First-principles data

Crystal	Space group	Case	Functional	Heat of formation [eV atom⁻¹]
monoclinic Co2Ni2Si6TaV	Pm	1/1 SL	r2SCAN	-0.43
Rh2PtTi4	R-3m	-	RPA@r2SCAN	-0.61